Compound  Space group  System  Method  Remark  Result
YSc2InN  P4/mmm, tetragonal  -  r²SCAN  -  lowest optical-branch frequency at the BZ center (negative for an imaginary mode) 112.5 cm⁻¹
LiScAlBiO6  R3, rhombohedral  -  r²SCAN  -  a 5.239 Å; c lattice constant 13.84 Å; ρ_calc 5.815 g/cm3; average nearest-neighbor distance 1.971 Å; shortest Al–X distance (X in the first shell) 1.913 Å; distance from aluminum to the furthest atom in its first coordination sphere 1.963 Å
CaVNiAs2  I-4m2, tetragonal  with the lattice vectors of SrVNiAs2  r²SCAN  -  D(E) averaged from about 0.2 eV below to about 0.2 eV above EF 0.462 states/eV per atom; spin polarization near the Fermi level 32.47 %; largest on-site spin moment 1.611 μ_B
BaCaPF  P4/nmm  -  r²SCAN  -  average volume per atom 26 Å³ per atom
Cs2NaGaI4  P2/m, monoclinic  -  PET-OMat-S (machine-learned potential)  -  lowest optical-branch frequency at the BZ center (negative for an imaginary mode) 19.66 cm⁻¹
HfPdPtAu  F222, orthorhombic  -  vdW-DF2  -  average volume per atom 18 Å³ per atom
Cu2Sn  P-3m1, trigonal  -  r2SCAN+SOC  -  D(E) averaged from about 0.2 eV below to about 0.2 eV above EF 0.283 states/eV per atom
In2B3As2Sb3  R3m, rhombohedral  -  r²SCAN  -  average volume per atom 22 Å³ per atom
ZrNbRe2  P4/mmm, tetragonal  shear strain of +3.38% between the [100] and [001] directions  PET-OMAD-S (machine-learned potential)  without LO-TO splitting  highest Γ-point phonon frequency 265 cm⁻¹
LaP2O4I  P4/mmm, tetragonal  -  mBEEF  doubtful: it relaxed to a cell whose proportions differ from the given one's by over 8%  E_form -1.5 eV atom⁻¹
L12 TaRh3  -  +1.2% [001] uniaxial strain  r2SCAN+rVV10  -  theoretical E_gap 0.0 eV
Ba3SSe2  P-3m1  -  LDA  -  theoretical E_gap 1.8 eV